Simulation summary

CdAl4O7 (C2/c)
functional: a fit to the RPA's screening (on r2SCAN's bands)
inverse screening length μ: 1.37 Å⁻¹